DFT results

We ran HSE06 on a regular Si-Si bond with added H and OH near the interface of Si4O5N2 on Si(001) (0.1 Å into the amorphous Si4O5N2 from interface 2) (remark: one site in one model; a lower state of another sort isn't counted; a lower structure may be missing; its depth differs with its charge; not checked against measurements) and found that its binding energy (positive if bound) relative to a free H atom and a free OH radical (charge 0 before and after) is 5.38 eV, its binding energy (positive if bound) relative to a free H atom and a free OH radical (Fermi level at the VBM of Si) is 5.38 eV, its binding energy (positive if bound) relative to a free H atom and a free OH radical (Fermi level at mid-gap of Si) is 5.38 eV and its binding energy (positive if bound) relative to a free H atom and a free OH radical (Fermi level at the CBM of Si) is 5.38 eV.
When a regular As-As bond with added H and OH near the interface of Al2O3 on As-terminated In0.5Ga0.5As(001) (1.2 Å into the In0.5Ga0.5As from interface 1, the upper As-terminated (001) face of In0.5Ga0.5As against Al2O3) is calculated with HISS (remark: one site in one model; a lower structure may be missing; includes a wider rearrangement of the stack; not checked against measurements), the binding energy (positive if bound) relative to a free H atom and a free OH radical (charge 0 before and after) is 6.71 eV, the binding energy (positive if bound) relative to a free H atom and a free OH radical (Fermi level at the VBM of In0.5Ga0.5As) is 6.65 eV, the binding energy (positive if bound) relative to a free H atom and a free OH radical (Fermi level at mid-gap of In0.5Ga0.5As) is 6.71 eV and the binding energy (positive if bound) relative to a free H atom and a free OH radical (Fermi level at the CBM of In0.5Ga0.5As) is 6.71 eV.